Simulation summary

Q: What does DFT-PBEsol give for trigonal Pb2Hg2S3Se (P3m1) (at 4.5 GPa)?
A: The cell volume per atom is 28 A^3/atom.

Task: estimate the PET-OMAD-S (machine-learned potential) result for CsCaIBr2 (P4/mmm).
Answer: bulk modulus 20 GPa

Q: What does rev-vdW-DF2 give for monoclinic MnPS3 (C2/m) (-4.5% uniaxial strain along [100], other dimensions held)?
A: The average nearest-neighbor distance is 2.129 Å, the minimum distance from P to its nearest neighbors is 2.021 Å and the d_max from P to its first coordination shell is 2.218 Å.

Task: estimate the DFT-PBEsol result for hexagonal CuBe4P3 (P-6m2) (at 1 GPa).
Answer: lattice parameter a 3.891 Å, c-axis lattice parameter 7.553 Å, mass density 3.228 g/cm^3, average nearest-neighbor distance 2.279 Å and d_avg (Be site to first-shell neighbours) 2.415 Å

Task: estimate the DFT-PBE result for zinc-blende GaN (F-43m).
Answer: relative energy vs. the wurtzite polymorph 5.31 meV atom⁻¹

Task: estimate the DFT-PBE result for monoclinic Zn2GaAl3O8 (Cm) (+1.5% biaxial strain in the (001) plane, other dimensions held).
Answer: total energy per atom referenced to zero strain 5.193 meV atom⁻¹ and average in-plane stress (σ_xx + σ_yy)/2 (tensile > 0) 5.554 GPa

Task: estimate the DFT-r2SCAN result for tetragonal Ba2MnNbO6 (I4/mmm).
Answer: net magnetization 0.0 μB/atom

Task: estimate the AIREBO (force field) result for C (Fd-3m) (-1% biaxial strain in the (111) plane) (remark: without LO-TO splitting).
Answer: ω_max(Γ) 1689 1/cm
Measurements on unstrained C (diamond, Fd-3m) find a highest zone-centre phonon of 1332 cm⁻¹ (single crystal, Raman).